## Tl2Ga2Sb2O7 (P-3m1)
r2SCAN shifted to the HSE06 gap results
onset of direct absorption at 1 per μm: 4.24 eV
calculated onset above band gap: 0.32 eV
onset of direct absorption at 10 per μm: 4.57 eV
direct absorption at 589 nm: 0.00 per μm
efficiency of an ideal solar cell 0.5 μm thick by direct absorption: 0.0 %

## C15H11NO (P-1)
r2SCAN+rVV10 shifted to the HSE06 gap results
onset of direct absorption at 1 per μm: 3.53 eV
calculated onset above band gap: 0.20 eV
onset of direct absorption at 10 per μm: 3.55 eV
direct absorption at 589 nm: 0.00 per μm
efficiency of an ideal solar cell 0.5 μm thick by direct absorption: 1.1 %